N12 gives the (10-10) surface of Cd6Se5Te (space group P31m) (6.5 Å film) an EA of 3.7 eV.
GGA-PBEsol predicts that the (11-20) surface of Cs2SiH6 (space group P-3m1) (11.5 Å film) has an EA of 1.9 eV.